We ran r2SCAN on HSE06 geometries on a defect pair of the Si vacancy and O at an interstitial site (V_Si–O_i) in β-trisilicon tetranitride (charge -3, spin 1/2, about Cs symmetry, nucleus: N with 1 O at 1.33 Å and 2 Si at 1.75 Å, 1.33 Å from the atom with the most spin) (remark: in a test radical the isotropic part was over 25% off the all-electron value) and found that its isotropic hyperfine parameter A_iso of ¹⁴N is 27.5 MHz and its axial part b of the ¹⁴N hyperfine interaction (A∥ = a_iso + 2b) is 14.4 MHz.

When a Ni-for-Ga substitution (Ni_Ga) in wurtzite gallium mononitride (charge -1, spin 1, about C1 symmetry, nucleus: N with 3 Ga at 1.90 to 1.92 Å and 1 Ni at 2.01 Å, 2.01 Å from the atom with the most spin, the lower in isotropic coupling's size of 2 such) is calculated with PBEsol on HSE06 geometries, the isotropic hyperfine parameter A_iso of ¹⁴N is 6.93 MHz, the axial part b of the ¹⁴N hyperfine interaction (A∥ = a_iso + 2b) is 2.42 MHz, the quadrupolar coupling constant C_Q for nitrogen-14 is -0.67 MHz and the atomic spin population (Voronoi partitioning) is 0.110 electrons.

We ran DD-PBE0 on HSE06 geometries on O on N's site next to a vacancy of Al in wurtzite AlN (P63mc) (charge +1, spin 3/2, about Cs symmetry, nucleus: N with 4 Al at 1.89 Å, 2.87 Å from the atom with the most spin, mean of 2 alike) (remark: a state with opposed spins is lower; the ground state is unsure) and found that its isotropic hyperfine parameter A_iso of ¹⁴N is 1.31 MHz, its axial part b of the ¹⁴N hyperfine interaction (A∥ = a_iso + 2b) is 0.87 MHz, its quadrupolar coupling constant C_Q for nitrogen-14 is 0.16 MHz and its atomic spin population (Voronoi partitioning) is 0.044 electrons.